Computed values

| Crystal | Symmetry | System | Functional | Nearest-neighbor Re-Se distance (charge state 0) [Å] | Displacement of Re from the lattice site in charge state 0 [Å] |
|---|---|---|---|---|---|
| MgZn3Se4 | P-43m | Re on Mg's site, an ordered alloy | r2SCAN meta-GGA | 2.56 | 0.01 |